Simulation summary

orthorhombic InBiAg2S4 (No. 31) | r2SCAN+rVV10 | shear modulus G: 10.2 GPa | Young's modulus of elasticity: 28.3 GPa | Poisson ratio (ν): 0.39 | density ρ: 5.57 g/cm^3 | incompressibility K: 32.6 GPa | universal anisotropy index A^U: 2.1
SnNb5Se8 (C2/m) | r²SCAN | 5s-projected local density of states at the Fermi level per eV per tin atom: 0.015 | 5p-projected local density of states at the Fermi level per eV per tin atom: 0.29 | 4d-projected local density of states at the Fermi level per eV per niobium atom: 0.77 | 4p-projected local density of states at the Fermi level per eV per selenium atom: 0.10